Computed values

| compound | symmetry | case | theory | volume per atom [Å^3/atom] |
|---|---|---|---|---|
| triclinic Hf4ZrTiS2Se10 | P1 | biaxial ε∥ = +2%, (001) plane | MACE-MPA-0+D3(BJ) (machine-learned potential) | 23.8 |
| monoclinic IrCu4Al5 | C2/m | - | HISS | 14.1 |